Computed values

According to DFT (LDA), ordered Hf0.5Zr0.5B2 (P6/mmm) (m/n superlattice, m = 1, n = 1) has an elastic constant C33 of 499.6 GPa, an elastic constant C44 of 284.6 GPa, a Poisson's ratio (Hill average) of 0.136, a longitudinal speed of sound in a polycrystal of 8.340 km/s, a transverse speed of sound in a polycrystal of 5.414 km/s and an elastic Debye temperature of 828.8 K.